PBE run on RhSi (space group P2_1/c), (001) face, 10.2 Å slab finished: surface energy γ = 1.5 J/m^2
PET-OMat-S+D3(BJ) (machine-learned potential) run on GaAl4AsSb4 (space group P1), (010) surface, 6.5 Å film finished: surface energy γ = 0.8 J/m^2
PBE run on HfNbN2 (space group P-6m2), (11-20) surface, 7.6 Å film finished: surface energy γ = 2.4 J/m^2
PET-MAD-S 1.6 (machine-learned potential) run on Zr (space group Fm-3m), (001) face, 9.1 Å slab finished: surface energy γ = 1.6 J/m^2 [lab value: Zr (α (hcp), P63/mmc): mean surface energy = 1.9 J/m²]
PET-MAD-S 1.6 (machine-learned potential) run on In3GaTe4 (space group I-42m), (100) face, 8.3 Å slab finished: surface energy γ = 0.2 J/m^2
PBEsol run on TiPtGe2 (space group Pmn2_1), (100) face, 3.7 Å slab finished: surface energy γ = 1.4 J/m^2
PBE+D3(BJ) run on AgAl (space group P-6m2), (11-20) face, 7.4 Å slab (remark: doubtful: it includes the strain energy of another functional's geometry) finished: surface energy γ = 1.3 J/m^2
PBEsol run on stishovite (SiO2) (space group P42/mnm), (001) surface, 5.4 Å film finished: surface energy γ = 1.3 J/m^2 [lab value: SiO2 (phase not stated): mean surface energy = 0.307 J/m² (silica)]
PET-OMAD-S (machine-learned potential) run on chalcopyrite CuAlS2 (space group I-42d), (110) surface, 3.7 Å film finished: surface energy γ = 0.5 J/m^2
PBE run on CoNiCu (space group C2/m), (100) face, 12.2 Å slab (remark: doubtful: it includes the strain energy of another functional's geometry) finished: surface energy γ = 2.1 J/m^2
PET-OMAD-S (machine-learned potential) run on 2H-ZnSe, (10-10) face, 14.0 Å slab finished: surface energy γ = 0.4 J/m^2 [lab value: ZnSe (F-43m): surface energy = 0.6 J/m² ((110) face, fracture energy, fracture experiments)]
PBEsol run on HgCdSTe (space group R3m), (11-20) surface, 8.7 Å film finished: surface energy γ = 0.2 J/m^2
r2SCAN run on NiAs-type PtSn (space group P6_3/mmc), (10-10) face, 7.1 Å slab finished: surface energy γ = 1.0 J/m^2
rSCAN run on BeZnO2 (space group P3m1), (11-20) face, 7.4 Å slab (remark: doubtful: it includes the strain energy of another functional's geometry) finished: surface energy γ = 0.7 J/m^2
PBEsol run on WMo (space group Cmmm), (100) face, 6.3 Å slab finished: surface energy γ = 4.0 J/m^2
PET-MAD-S 1.6 (machine-learned potential) run on InGa2P2As (space group Imm2), (010) face, 6.0 Å slab finished: surface energy γ = 0.8 J/m^2